- dehydrated amorphous SiO2 surface exposing strained silicon atoms and bearing 1.4 free OH groups per square nanometer, surface Si atom (bonded to 3 O, and to O of the adsorbate; 3.0 Å below the adsorbate-free surface's top heavy atom) beside reacted acetone (inserted into a surface Si-O bond), coverage 0.69 per nm²: HSE06 ΔSCF on r2SCAN+rVV10 geometries (remark: its lab check passed, but had no case like this; one small patch, and a learned potential made the glass; the surface is metastable, as it has a lower form; other products may be lower) silicon 2p3/2 ionisation energy referred to the adsorbate-free surface's vacuum level after calibration against a single measured line 108.83 eV, Si 2p3/2 BE shift from the substrate signal -0.03 eV
- gas-phase DEA channel Mo(CO)2(N2) + e⁻ → Mo(CO)2⁻ + N2: B2GP-PLYP-D3(BJ)//ωB97X-D3(BJ) (remark: not checked against measurements) thermochemical threshold E_th(0 K) 0.12 eV
- first transition state for Si–O bond cleavage in Si(OSiH3)2Cl-OSiH3 (SiO2 cluster model) by H3PO4 in water, 3 further explicit waters, etchant at 1 mol/L, associative path; at this point: Si-O forms: B3LYP-D4/C-PCM internuclear distance of the scissile Si–O bond to the leaving group 1.613 Å, imaginary frequency magnitude 125 cm⁻¹, length of the forming Si–O bond 2.262 Å, forming bond–leaving group bond angle 81 °
- free-standing (001) slab of polar orthorhombic (Pca21) ZrO2 with 6 cation layers, polar axis c, with 1 × (F⁻ added on the positive face and O replaced by F on the negative face) per 27 Å² cell: LDA on r2SCAN+rVV10 geometries (remark: not checked against measurements) γ_surf (mean of both faces, relative to the crystal and free HF and H2O at 0 K) 1.10 J m⁻², total energy referenced to the monoclinic (P21/c) bulk crystal and isolated HF and H2O at T = 0 K 346.2 meV per cation, bulk energy of the parent phase with respect to monoclinic P21/c bulk 40.1 meV per cation, E_vac(P+ face) − E_vac(P− face) -1.03 eV